## a-TiO$_{2}$ with a surface OH coverage of 4.1 per nm², reaction O-H* + HfCpCl3 → O-Hf(C5H5)Cl2* + HCl (HfCpCl3 = trichloro(cyclopentadienyl)hafnium), 1.46 nm² cell, gas at 10 Pa
transition-state theory on optB88-vdW//r2SCAN+rVV10 results
remark: r2SCAN+rVV10 missed its lab check on sticking probabilities; one patch of a glass that a learned potential made; with estimated vibrations
Arrhenius activation energy of the surface reaction starting from the adsorbed state at 250 °C: 0.45 eV
log10(k/s⁻¹) from the adsorbed state at 250 °C: 8.7
log10 of the back-reaction rate constant in s⁻¹ at 250 °C: 10.9
base-10 logarithm of the reactive sticking coefficient, 250 °C: 0.0

## SrTiO$_{3}$ (perovskite, 8 f.u. cell, 7 Zr in place of Ti), one quasi-random cell, stress-free, space group P-1, pseudocubic axes a ≤ b ≤ c, single domain at 0 K and fixed strain
DFT-PBEsol results
remark: the same calculation in r2SCAN+rVV10 missed its lab check; omits the quantum motion that keeps real SrTiO3 non-polar
average total (electronic + ionic) dielectric constant: 81.8
static κ along the a axis: 79.4
static relative permittivity along the b axis: 94.4
zero-frequency relative permittivity for E ∥ c: 71.7

## bare Mo(110), reaction AcOH → C2H3O2* + H* (by C-H scission; AcOH = acetic acid), 1.12 nm² cell, gas at 10 Pa
transition-state theory on r2SCAN+rVV10 results
remark: this method missed its lab check on sticking probabilities; the adsorbed molecule has a nearly broken bond; with estimated vibrations
log10 of the pre-exponential factor for the reaction from the adsorbed state in s⁻¹ at 250 °C: 12.8
log10(k/s⁻¹) from the adsorbed state at 250 °C: 7.3

## breakdown of WO(C$_{2}$H$_{5}$)Cl$_{3}$ already adsorbed on tungsten (110) into WOCl$_{3}$* and C$_{2}$H$_{5}$*
harmonic transition-state theory on optB88-vdW//rev-vdW-DF2 results
remark: the same calculation in rev-vdW-DF2 missed its lab check on barriers; a lower path, on which other bonds change too, may exist; only an estimate, as no saddle converged
base-10 logarithm of the forward reaction rate constant in s⁻¹ at 200 °C: 1.3
base-10 logarithm of the forward reaction rate constant in s⁻¹ at 300 °C: 3.3
base-10 logarithm of the forward reaction rate constant in s⁻¹ at 400 °C: 4.6
log10 of the reverse reaction rate per site in s⁻¹ at unit coverages and 300 °C: -4.5

## low-density a-InGaZnO$_{4}$ model with ρ = 5.53 g·cm⁻³, O atom (bonded to 2 In and 1 Ga; 3.13 Å from the defect) at an O vacancy holding two H (charge +2; as one H on metal and a hydroxyl; the missing O was bonded to 2 In and 2 Zn; nearest metals In at 1.9 Å, In at 2.1 Å, Zn at 2.4 Å, Zn at 3.1 Å and Ga at 3.6 Å)
LAK on r2SCAN geometries results
remark: such values missed their lab check; a learned potential made the glass
electric quadrupole coupling constant C_Q of the O-17 nucleus: 4.99 MHz

## Hf(NMe2)4 adsorbed on chlorinated monoclinic HfO2(-111), with 2.3 terminal Cl and 6.9 bridging Cl per nm², coverage 0.76 per nm², intact
RPA@PBEsol//r2SCAN+rVV10 results
remark: not checked against measurements
ΔE$_{ads}$ (negative means binding): -0.44 eV

## a-Al$_{2}$O$_{3}$ with a surface OH coverage of 7.2 per nm², reaction O-H* + GaMe3 → O-GaMe2* + CH4 (GaMe3 = trimethylgallium), 1.11 nm² cell, gas at 10 Pa
transition-state theory on HSE06-D3(BJ)//r2SCAN+rVV10 results
remark: not checked against measurements; one patch of a glass that a learned potential made; the slab has a lower form
E$_{A}$ (Arrhenius) for volatile product desorption at 250 °C: 0.12 eV
log10 of the desorption rate constant of the gaseous product in s⁻¹ at 250 °C: 11.3

## the gas-phase dissociative electron attachment e⁻ + GeMeI2 → GeMeI⁻ + I
r2SCAN-D4//ωB97X-D3(BJ) results
remark: not checked against measurements
thermodynamic threshold (T = 0 K): 0.30 eV

## hydrogen-passivated Si(100)-2×1 surface with a single H on every dimer atom, Zn atom (in CH3Zn; bonded to C, and to Si of the surface) of reacted ZnMe2 (split into CH3Zn (on Si) and CH3 (on Si)), coverage 0.85 per nm²
r2SCAN ΔSCF on r2SCAN+rVV10 geometries results
remark: its lab check passed, but had no case like this; its calibration, in a metal, may not carry over; other products may be lower
Zn 2p3/2 core-electron binding energy (CEBE) from the adsorbate-free substrate's vacuum level on a scale anchored to one measured line: 1027.32 eV

## amorphous multicomponent oxide with In, Ga and Zn cations in a mole ratio of 2:3:1, O atom (bonded to 1 In, 1 Ga and 2 Zn; to 1 In, 1 Ga and 1 Zn without the defect; 2.85 Å from the defect) at an O vacancy (charge +2; the missing O was bonded to 2 Ga and 1 Zn; nearest metals Zn at 1.6 Å, Ga at 2.4 Å, Ga at 2.7 Å, Zn at 3.5 Å and Ga at 3.5 Å)
HSE06 on r2SCAN geometries results
remark: such values missed their lab check; a learned potential made the glass
electric quadrupole coupling constant C_Q of the O-17 nucleus: -1.58 MHz

## aqueous cleavage of the Zn-O bond of Zn(OH)(H2O)2-OZn(OH)(H2O)2 (a cluster model of an oxide of In, Ga, Zn or Sn, such as IGZO or ITO) by water (helped by NH3), 3 further explicit waters, etchant at 1 mol/L, hydrolysis
PBE0-D3(BJ)/SMD//B3LYP-D4 results
remark: this method missed its lab check; includes the metal's uptake of water; the metal may hold too few waters; forms with a further bridge, which can be much lower, were left out
ΔG(separated reactants → reactant complex) at 25 °C: -23.7 kJ mol⁻¹
Gibbs energy of activation Δ‡G from separated reactants (zinc–oxygen bond cleavage, T = 25 °C): 21.4 kJ mol⁻¹
ΔG$_{PC}$ relative to isolated reactants (T = 25 °C): -6.8 kJ mol⁻¹

## gas-phase reaction CuBr2 → CuBr + Br
a collision-limit estimate on ωB97M(2)//PBE0-D3(BJ) results
remark: not checked against measurements
log10 of the upper limit to the high-pressure-limit rate constant (s⁻¹) at 200 °C: -5.5
log10 of the upper limit to the high-pressure-limit rate constant (s⁻¹) at 300 °C: -1.7
log10 of the upper limit to the high-pressure-limit rate constant (s⁻¹) at 400 °C: 0.9

## gas-phase dissociative ionization e⁻ + MgCl(OiPr) → Mg(OiPr) + Cl⁺ + 2 e⁻
B2GP-PLYP-D3(BJ)//ωB97X-D3(BJ) results
remark: not checked against measurements
thermodynamic threshold (T = 0 K): 17.59 eV

## silyl-transfer reaction Ga(CH$_{3}$)$_{3}$ + SiH$_{4}$ → Ga(SiH$_{3}$)(CH$_{3}$)$_{2}$ + CH$_{4}$ in the gas phase
r2SCAN-D4//ωB97X-D3(BJ) results
remark: not checked against measurements
activation enthalpy ΔH‡ at 298 K for the singlet pathway from isolated reactants: 115.9 kJ mol⁻¹

## surface-bound CH$_{3}$OH on silicon-terminated TaSi$_{2}$(10$\bar{1}$2)
detailed balance with unit sticking on optB88-vdW//rev-vdW-DF2 results
remark: the same calculation in rev-vdW-DF2 missed its lab check on binding energies
log10 k$_{des}$ (s⁻¹) at 200 °C: 10.5
log10 k$_{des}$ (s⁻¹) at 300 °C: 11.5
log10 k$_{des}$ (s⁻¹) at 400 °C: 12.1

## amorphous In-Ga-Zn oxide (In:Ga:Zn = 4:1:1), H atom (of a hydroxyl; nearest O at 1.009 and 1.64 Å; its O has Zn at 2.08 Å (which has 4 O), In at 2.17 Å (5 O), In at 2.31 Å (5 O)) at interstitial H (charge +1; as a hydroxyl; nearest metals Zn at 2.4 Å, In at 2.5 Å, In at 2.6 Å, In at 2.7 Å and In at 2.7 Å)
LAK on r2SCAN geometries results
remark: such values missed their lab check, which had only other elements; a learned potential made the glass
C_Q(²H): 0.167 MHz
electric-field-gradient (EFG) asymmetry η: 0.05